{"formula": "Sr2PbNbO6", "sg": "P4/mmm", "xc": "r2SCAN meta-GGA", "volume [Å3/atom]": 14.7}